Computed values

Crystal; Case; Theory; Theoretical band-gap energy [eV]
FeCo4; (0001) film, about 8 Å thick ({111} on the underlying cubic axes); PBEsol+DMFT; 0.0